{"compound": "Sc2Ti2O7", "space_group": "C2/m", "system": "electrons", "method": "r2SCAN + SOC", "highest power factor over relaxation time (300 K) [×10¹⁰ W/(m K² s)]": 14, "highest power factor over relaxation time (600 K) [×10¹⁰ W/(m K² s)]": 19, "highest power factor over relaxation time (900 K) [×10¹⁰ W/(m K² s)]": 18}
{"compound": "Cu2ZnSnSe3S", "space_group": "#8", "system": "electron carriers", "method": "r2SCAN + SOC", "remark": "The undoped crystal's own electrons and holes change the coefficient by 10 μV/K or more up to 10¹⁸ per cm³ at 300 K, up to 10¹⁹ at 600 K and up to 10¹⁹ at 900 K, and the second set's often at heavier doping and lower temperature too. Those values hang on the gap, and on giving electrons and holes the same relaxation time. r2SCAN usually makes a gap too narrow. HSE06 gives these bands a gap of 0.68 eV", "highest power factor over relaxation time (300 K) [×10¹⁰ W/(m K² s)]": 3.8, "highest power factor over relaxation time (600 K) [×10¹⁰ W/(m K² s)]": 12, "highest power factor over relaxation time (900 K) [×10¹⁰ W/(m K² s)]": 23}
{"compound": "Ba5As2O2", "space_group": "#46", "system": "p-type transport", "method": "r2SCAN + SOC", "Seebeck coefficient at 900 K (doping 1e+18 per cm³) [μV/K]": 716, "Seebeck coefficient at 900 K (doping 1e+19 per cm³) [μV/K]": 522, "Seebeck coefficient at 900 K (doping 1e+20 per cm³) [μV/K]": 324, "Seebeck coefficient at 900 K (doping 1e+21 per cm³) [μV/K]": 132}
{"compound": "vanadium(II) bromide", "space_group": "#164", "system": "at 300 K", "method": "r2SCAN+U+rVV10", "median speed (heat carriers along the best direction) [km/s]": 1.7, "median lifetime (heat carriers along the best direction) [ps]": 15}
{"compound": "LiCu2P2", "space_group": "#139", "method": "r²SCAN", "nearest neighbours (P–P) [Å]": 2.14, "nearest neighbours (Cu–P) [Å]": 2.33, "nearest neighbours (Li–P) [Å]": 2.93}
{"compound": "MoAlB MAB phase", "space_group": "Cmcm", "system": "Al 2p core level, reference: aluminium, in space group 225", "method": "r²SCAN", "binding energy from the Fermi level [eV]": 72.55, "binding energy shift [eV]": -0.15, "initial state part of the shift [eV]": -0.50, "screening part of the shift [eV]": 0.34}
{"compound": "Ba(BF4)2", "space_group": "R-3m", "method": "r²SCAN", "electronic permittivity": 2.00, "ionic permittivity": 4.39, "refractive index": 1.41, "birefringence": 0.015, "reflectance below the gap": 0.029, "electronic polarisability [Å³ per formula unit]": 8.32}
{"compound": "Ca3P6O6N8", "space_group": "#147", "system": "p-type transport", "method": "HSE06 + SOC", "highest power factor over relaxation time (300 K) [×10¹⁰ W/(m K² s)]": 9.2, "highest power factor over relaxation time (600 K) [×10¹⁰ W/(m K² s)]": 18, "highest power factor over relaxation time (900 K) [×10¹⁰ W/(m K² s)]": 24}